Calculated properties

When α-B$_2$O$_3$ (at 600 K) is calculated with r2SCAN, the lattice thermal conductivity within one 100 nm grain (a) is 5.7 W/(m K), the lattice thermal conductivity within one 100 nm grain (b) is 5.7 W/(m K) and the lattice thermal conductivity within one 100 nm grain (c) is 3.0 W/(m K). When α-AlCaF$_5$ (at 300 K) is calculated with r2SCAN, the lattice thermal conductivity within one 100 nm grain (a) is 4.2 W/(m K), the lattice thermal conductivity within one 100 nm grain (b) is 2.6 W/(m K) and the lattice thermal conductivity within one 100 nm grain (c) is 4.9 W/(m K). We ran r2SCAN+U on NiMg$_7$O$_8$ [P4/mmm, tetragonal] (at 300 K) and found that its lattice thermal conductivity within one 100 nm grain (a) is 16 W/(m K), its lattice thermal conductivity within one 100 nm grain (b) is 16 W/(m K) and its lattice thermal conductivity within one 100 nm grain (c) is 14 W/(m K). When Ba2GaGeN [P21/m] (at 600 K) is calculated with r2SCAN+rVV10, the lattice thermal conductivity within one 100 nm grain (a) is 0.86 W/(m K), the lattice thermal conductivity within one 100 nm grain (b) is 1.6 W/(m K) and the lattice thermal conductivity within one 100 nm grain (c) is 0.76 W/(m K). When AlLiAs$_2$O$_7$ [C2, monoclinic] (at 300 K) is calculated with r2SCAN, the lattice thermal conductivity within one 100 nm grain (a) is 4.1 W/(m K), the lattice thermal conductivity within one 100 nm grain (b) is 3.4 W/(m K) and the lattice thermal conductivity within one 100 nm grain (c) is 4.5 W/(m K). We ran r2SCAN+rVV10 on In$_2$Ca$_2$S$_5$ [P$\bar{3}$m1, trigonal] (at 600 K) and found that its lattice thermal conductivity within one 100 nm grain (a) is 3.8 W/(m K), its lattice thermal conductivity within one 100 nm grain (b) is 3.8 W/(m K) and its lattice thermal conductivity within one 100 nm grain (c) is 0.65 W/(m K). We ran r2SCAN+rVV10 on WCs$_2$S$_4$ [Pnma, orthorhombic] (at 300 K) and found that its lattice thermal conductivity within one 100 nm grain (a) is 0.34 W/(m K), its lattice thermal conductivity within one 100 nm grain (b) is 0.51 W/(m K) and its lattice thermal conductivity within one 100 nm grain (c) is 0.32 W/(m K). When Pd$_2$RbF$_5$ [Imma, orthorhombic] (at 300 K) is calculated with r2SCAN, the lattice thermal conductivity within one 100 nm grain (a) is 0.65 W/(m K), the lattice thermal conductivity within one 100 nm grain (b) is 1.4 W/(m K) and the lattice thermal conductivity within one 100 nm grain (c) is 1.0 W/(m K). When CsGa$_3$Se$_2$O$_6$F$_6$ [P6$_3$mc, hexagonal] (at 600 K) is calculated with r2SCAN, the lattice thermal conductivity within one 100 nm grain (a) is 1.5 W/(m K), the lattice thermal conductivity within one 100 nm grain (b) is 1.5 W/(m K) and the lattice thermal conductivity within one 100 nm grain (c) is 0.59 W/(m K). We ran r2SCAN+U on NiSrSi$_2$O$_6$ [C2/c, monoclinic] (at 600 K) and found that its lattice thermal conductivity within one 100 nm grain (a) is 2.5 W/(m K), its lattice thermal conductivity within one 100 nm grain (b) is 2.2 W/(m K) and its lattice thermal conductivity within one 100 nm grain (c) is 3.8 W/(m K). We ran r2SCAN on NbMg$_2$LaN$_4$ [Pmn2$_1$, orthorhombic] (at 600 K) and found that its lattice thermal conductivity within one 100 nm grain (a) is 3.8 W/(m K), its lattice thermal conductivity within one 100 nm grain (b) is 1.9 W/(m K) and its lattice thermal conductivity within one 100 nm grain (c) is 2.8 W/(m K). When PbCa$_3$H$_2$ [Cmcm, orthorhombic] (at 300 K) is calculated with r2SCAN, the lattice thermal conductivity within one 100 nm grain (a) is 1.4 W/(m K), the lattice thermal conductivity within one 100 nm grain (b) is 1.1 W/(m K) and the lattice thermal conductivity within one 100 nm grain (c) is 2.0 W/(m K). When PrCrTeO6 [P-31c] (at 600 K) is calculated with r2SCAN+U, the lattice thermal conductivity within one 100 nm grain (a) is 3.6 W/(m K), the lattice thermal conductivity within one 100 nm grain (b) is 3.6 W/(m K) and the lattice thermal conductivity within one 100 nm grain (c) is 2.8 W/(m K). When MgIn2GeN4 [I-42m] (at 300 K) is calculated with r2SCAN, the lattice thermal conductivity within one 100 nm grain (a) is 21 W/(m K), the lattice thermal conductivity within one 100 nm grain (b) is 21 W/(m K) and the lattice thermal conductivity within one 100 nm grain (c) is 16 W/(m K). When NaKS [Pnma, orthorhombic] (at 300 K) is calculated with r2SCAN, the lattice thermal conductivity within one 100 nm grain (a) is 1.5 W/(m K), the lattice thermal conductivity within one 100 nm grain (b) is 2.0 W/(m K) and the lattice thermal conductivity within one 100 nm grain (c) is 1.6 W/(m K). We ran r2SCAN on MgP$_2$ [Cmce, orthorhombic] (at 600 K) and found that its lattice thermal conductivity within one 100 nm grain (a) is 1.8 W/(m K), its lattice thermal conductivity within one 100 nm grain (b) is 1.4 W/(m K) and its lattice thermal conductivity within one 100 nm grain (c) is 1.6 W/(m K).